First-principles data

Sn₂Pb₄SiO₈ (I4̄m2) was studied in PBEsol, where its average high-frequency dielectric constant equals 5.492, its n∞ (orientational average) equals 2.344 and its double refraction (ne − no) equals -0.029.
SrCa₂AuN (P4/mmm) was studied in LDA (remark: doubtful: it includes the strain energy of another functional's geometry), where its E_f equals -0.82 eV per atom.
B2 AlCo (Pm-3m) was studied in HSE06 (remark: doubtful), where its electronic density of states near the Fermi level (within about 0.4 eV) equals 0.253 states/eV per atom and its highest Γ-point phonon frequency of the simulation cell equals 406.6 cm-1.
LuBS₃ (C2/m) was studied in r2SCAN, where its volume per atom equals 17.5 Å³/atom.
Lu₆SeS₁₂ (R3̄) was studied in r2SCAN, where its volume per atom equals 22.3 Å³/atom.
Within PBEsol, Na₃Ir₃SeS₅ (Cm) is found to have a Voigt–Reuss–Hill shear modulus of 36.51 GPa, an E_Hill of 93.62 GPa, a highest Γ-point phonon frequency of the simulation cell of 360.5 cm-1, an enthalpy of mixing ΔH_mix from the R3̄m end members NaIrS₂ and NaIrSe₂ of 5.808 meV/atom, an isotropic Poisson ratio (VRH) of 0.282 and a polycrystalline longitudinal sound velocity of 4.203 km/s.
Within BEEF-vdW, Mg₂Hg₄Se₅S (Cm) (+0.75% equibiaxial strain in (100)) is found to have an elastic strain energy of 0.595 meV/atom and a mean biaxial stress (tension positive) of 0.439 GPa.
K₂BaSnI₆ (R3) was studied in r2SCAN, where its lowest ω_opt(Γ) (< 0 if imaginary) equals 28.22 cm-1.
TlHfS₂Cl (P2₁/m) (uniaxial [010] strain of -1.5%) was studied in PBEsol (remark: doubtful), where its total (electronic + ionic) dielectric constant equals 24.4.
Within WC, Ti₂FeIr₂PdAl₂ (P4̄m2) is found to have an electronic density of states near the Fermi level (within about 0.2 eV) of 0.502 states/eV per atom, a spin polarization near the Fermi level of 37.66 % and a largest local spin magnetic moment μ_spin of 0.796 μ_B.
Within SevenNet-0 (machine-learned potential), Ti₂MoCu (P4/mmm) is found to have a Voigt–Reuss–Hill shear modulus of 20.41 GPa, an E_Hill of 58.18 GPa, an elastic constant C11 of 177.8 GPa, an elastic constant C12 of 115.1 GPa, an elastic constant C13 of 110.6 GPa and an elastic constant C33 of 149.2 GPa.
Ba₂PtO₄ (Cmmm) was studied in WC (remark: doubtful: it includes the strain energy of another functional's geometry), where its E_f equals -1.74 eV per atom.
Cs₂PoI₆ (I4/m) (+4.5% equibiaxial strain in (001)) was studied in LDA+SOC, where its calculated Eg^dir equals 0.949 eV.
Within PBEsol, KSr₂Ca₃ (P4/mmm) is found to have a lowest ω_opt(Γ) (< 0 if imaginary) of 39.85 cm-1, a phonon-limited basal-plane resistivity at 300 K of 17.91 μΩ cm, a phonon resistivity ρph parallel to c at T = 300 K of 27.24 μΩ cm, a λe-ph of 0.122 and an electronic MFP λe (T = 300 K) of 14.87 nm.
Within r2SCAN0, ordered In₀.₇₅Al₀.₂₅P₀.₂₅As₀.₇₅ (R3m) is found to have a volume per atom of 25.9 Å³/atom.
YSc₃C₂S₂ (P3m1) was studied in SevenNet-0 (machine-learned potential), where its Voigt–Reuss–Hill shear modulus equals 71.38 GPa, its E_Hill equals 176.9 GPa, its elastic constant C11 equals 193.0 GPa, its elastic constant C12 equals 56.84 GPa, its elastic constant C13 equals 69.72 GPa and its elastic constant C33 equals 250.5 GPa.